Calculated properties

With PBE, we obtain for CuEuP (#194) a maximum local spin moment of 6.537 μ_B.